First-principles data

Q: What does r2SCAN give for Sc2ZnB2 (space group Cmmm)?
A: The imaginary part of the interband dielectric function at 0.5 eV is 27, the imaginary part of the interband dielectric function at 0.75 eV is 29, the imaginary part of the interband dielectric function at 1 eV is 9.9, the imaginary part of the interband dielectric function at 1.25 eV is 8.3, the imaginary part of the interband dielectric function at 1.5 eV is 9.2 and the imaginary part of the interband dielectric function at 2 eV is 7.9.

Task: estimate the r2SCAN result for Nb3Cu2N (space group P4132).
Answer: imaginary part of the interband dielectric function at 0.5 eV 92, imaginary part of the interband dielectric function at 0.75 eV 53, imaginary part of the interband dielectric function at 1 eV 40, imaginary part of the interband dielectric function at 1.25 eV 31, imaginary part of the interband dielectric function at 1.5 eV 30 and imaginary part of the interband dielectric function at 2 eV 25

Task: estimate the r2SCAN result for ScZr5Ru4 (space group P4/mmm).
Answer: imaginary part of the interband dielectric function at 0.5 eV 70, imaginary part of the interband dielectric function at 0.75 eV 47, imaginary part of the interband dielectric function at 1 eV 35, imaginary part of the interband dielectric function at 1.25 eV 29, imaginary part of the interband dielectric function at 1.5 eV 28 and imaginary part of the interband dielectric function at 2 eV 25

Task: estimate the r2SCAN result for La2AgAl2 (space group C2/m).
Answer: imaginary part of the interband dielectric function at 3 eV 8.4 and imaginary part of the interband dielectric function at 5 eV 6.9

Task: estimate the r2SCAN result for Ti4Nb4Ru (space group Fmmm).
Answer: imaginary part of the interband dielectric function at 0.5 eV 129, imaginary part of the interband dielectric function at 0.75 eV 86, imaginary part of the interband dielectric function at 1 eV 55, imaginary part of the interband dielectric function at 1.25 eV 39, imaginary part of the interband dielectric function at 1.5 eV 33 and imaginary part of the interband dielectric function at 2 eV 23

Task: estimate the r2SCAN result for RuRhPt2 (space group P4mm).
Answer: imaginary part of the interband dielectric function at 3 eV 16 and imaginary part of the interband dielectric function at 5 eV 4.4

Task: estimate the r2SCAN result for LaPdAl (space group Pbcm).
Answer: imaginary part of the interband dielectric function at 3 eV 9.5 and imaginary part of the interband dielectric function at 5 eV 7.4

Q: What does r2SCAN give for V (space group Im-3m)?
A: The imaginary part of the interband dielectric function at 3 eV is 22 and the imaginary part of the interband dielectric function at 5 eV is 7.1.

Q: What does r2SCAN give for Hf5Ga3S (space group P63/mcm)?
A: The imaginary part of the interband dielectric function at 3 eV is 13 and the imaginary part of the interband dielectric function at 5 eV is 11.

Q: What does r2SCAN give for PtZnGe (space group F-43m)?
A: The imaginary part of the interband dielectric function at 3 eV is 6.3 and the imaginary part of the interband dielectric function at 5 eV is 4.3.

Task: estimate the r2SCAN result for YSc2Ag (space group P4mm).
Answer: imaginary part of the interband dielectric function at 3 eV 8.0 and imaginary part of the interband dielectric function at 5 eV 4.2

Q: What does r2SCAN+rVV10 give for BaBi3 (space group Pm-3m)?
A: The imaginary part of the interband dielectric function at 0.5 eV is 73, the imaginary part of the interband dielectric function at 0.75 eV is 59, the imaginary part of the interband dielectric function at 1 eV is 42, the imaginary part of the interband dielectric function at 1.25 eV is 37, the imaginary part of the interband dielectric function at 1.5 eV is 25 and the imaginary part of the interband dielectric function at 2 eV is 14.

Task: estimate the r2SCAN result for SrPt3Si (space group C2/m).
Answer: imaginary part of the interband dielectric function at 0.5 eV 60, imaginary part of the interband dielectric function at 0.75 eV 37, imaginary part of the interband dielectric function at 1 eV 31, imaginary part of the interband dielectric function at 1.25 eV 34, imaginary part of the interband dielectric function at 1.5 eV 29 and imaginary part of the interband dielectric function at 2 eV 18

Q: What does r2SCAN give for ErTiSi (space group P4/nmm)?
A: The imaginary part of the interband dielectric function at 3 eV is 13 and the imaginary part of the interband dielectric function at 5 eV is 6.4.

Task: estimate the r2SCAN result for ScNb2Ru5B2 (space group Cmmm).
Answer: imaginary part of the interband dielectric function at 3 eV 30 and imaginary part of the interband dielectric function at 5 eV 15

Q: What does r2SCAN give for Mg6AuIn (space group P-6m2)?
A: The imaginary part of the interband dielectric function at 0.5 eV is 100, the imaginary part of the interband dielectric function at 0.75 eV is 95, the imaginary part of the interband dielectric function at 1 eV is 72, the imaginary part of the interband dielectric function at 1.25 eV is 51, the imaginary part of the interband dielectric function at 1.5 eV is 37 and the imaginary part of the interband dielectric function at 2 eV is 19.